compound; space group; functional; remark; result
Fe4HfY; F-43m; r2SCAN meta-GGA; -; "stiffness matrix element C11 205 GPa; stiffness matrix element C12 83.7 GPa; stiffness matrix element C44 80.4 GPa"
C17H14N2O; P-1; r²SCAN+rVV10; -; "stiffness matrix element C24 0.4 GPa; stiffness matrix element C25 0.7 GPa; stiffness matrix element C26 -0.9 GPa; stiffness matrix element C34 1.3 GPa; stiffness matrix element C35 -1.6 GPa; stiffness matrix element C36 1.0 GPa"
Y4RhGa3; Pmm2; r2SCAN meta-GGA; -; "stiffness matrix element C11 94.7 GPa; stiffness matrix element C12 66.2 GPa; stiffness matrix element C13 64.5 GPa; stiffness matrix element C22 93.9 GPa; stiffness matrix element C23 59.3 GPa; stiffness matrix element C33 112 GPa"
C10H20MgO12; P-1; r²SCAN+rVV10; -; "stiffness matrix element C24 -1.8 GPa; stiffness matrix element C25 6.2 GPa; stiffness matrix element C26 -9.3 GPa; stiffness matrix element C34 -6.6 GPa; stiffness matrix element C35 15.7 GPa; stiffness matrix element C36 -14.2 GPa"
ZnIr2MgSc4; R-3m; r2SCAN meta-GGA; -; "stiffness matrix element C11 177 GPa; stiffness matrix element C12 90.8 GPa; stiffness matrix element C13 85.6 GPa; stiffness matrix element C33 176 GPa; stiffness matrix element C44 36.5 GPa; stiffness matrix element C14 -8.0 GPa"
SnSc4SbTe2; P2/m; r²SCAN+rVV10; -; stiffness matrix element C46 18.3 GPa
WMnF6; R-3; r²SCAN+U; elastically unstable; "stiffness matrix element C11 1.5 GPa; stiffness matrix element C12 22.1 GPa; stiffness matrix element C13 17.4 GPa; stiffness matrix element C33 62.4 GPa; stiffness matrix element C44 18.2 GPa; stiffness matrix element C14 -3.5 GPa"
TbAu2Si2; I4/mmm; r2SCAN meta-GGA; -; "stiffness matrix element C11 193 GPa; stiffness matrix element C12 69.2 GPa; stiffness matrix element C13 110 GPa; stiffness matrix element C33 205 GPa; stiffness matrix element C44 67.0 GPa; stiffness matrix element C66 30.9 GPa"
BaRuZn3; Pm-3m; r2SCAN meta-GGA; -; "stiffness matrix element C11 161 GPa; stiffness matrix element C12 22.2 GPa; stiffness matrix element C44 12.8 GPa"
Al4InAgTe8; C2; r²SCAN+rVV10; -; stiffness matrix element C46 0.2 GPa
YScCu2Ge2; P-3m1; r2SCAN meta-GGA; -; "stiffness matrix element C11 223 GPa; stiffness matrix element C12 70.8 GPa; stiffness matrix element C13 64.1 GPa; stiffness matrix element C33 115 GPa; stiffness matrix element C44 65.3 GPa; stiffness matrix element C14 11.5 GPa"
C8H12FeK2N12; R-3; r²SCAN+rVV10; -; "stiffness matrix element C11 36.1 GPa; stiffness matrix element C12 17.6 GPa; stiffness matrix element C13 15.0 GPa; stiffness matrix element C33 24.1 GPa; stiffness matrix element C44 5.5 GPa; stiffness matrix element C14 1.8 GPa"
CaCo4Sn4Ge2; I-42m; r2SCAN meta-GGA; -; "stiffness matrix element C11 210 GPa; stiffness matrix element C12 48.9 GPa; stiffness matrix element C13 72.7 GPa; stiffness matrix element C33 233 GPa; stiffness matrix element C44 74.0 GPa; stiffness matrix element C66 26.5 GPa"
CoCaBaF6; P-31c; r²SCAN+U; -; "stiffness matrix element C11 89.4 GPa; stiffness matrix element C12 53.8 GPa; stiffness matrix element C13 49.1 GPa; stiffness matrix element C33 63.2 GPa; stiffness matrix element C44 31.0 GPa; stiffness matrix element C15 9.4 GPa"
Au4BaGe2; C2/m; r2SCAN meta-GGA; -; "stiffness matrix element C44 6.9 GPa; stiffness matrix element C55 46.2 GPa; stiffness matrix element C66 42.1 GPa; stiffness matrix element C15 1.3 GPa; stiffness matrix element C25 3.7 GPa; stiffness matrix element C35 -3.5 GPa"
PtHf2P; P21/m; r2SCAN meta-GGA; -; "stiffness matrix element C44 132 GPa; stiffness matrix element C55 88.4 GPa; stiffness matrix element C66 96.3 GPa; stiffness matrix element C15 -20.7 GPa; stiffness matrix element C25 1.2 GPa; stiffness matrix element C35 6.1 GPa"